| Crystal | Theory | Remark | Electron Schottky barrier [eV] | Hole Schottky barrier [eV] |
|---|---|---|---|---|
| WN(0001) (P-6m2)/Ag2O3(010) (Fdd2) | r2SCAN+rVV10 with HSE06 band edges | this method failed a lab check: a barrier's change between two metals on one substrate | 0.37 | 1.33 |